Computed values

With GGA-PBE, we obtain for Cl3FLi4 in Pm-3m (remark: doubtful: the cell and its end members may not have kept one structure) an alloy formation enthalpy from the Fm-3m parent compounds LiF and LiCl of 104.9 meV per atom.

Calculations on Li4ClF3 in Pm-3m with PET-OMAD-S (machine-learned potential) (remark: doubtful: the cell and its end members may not have kept one structure) yield an alloy formation enthalpy from the Fm-3m parent compounds LiF and LiCl of 159.8 meV per atom.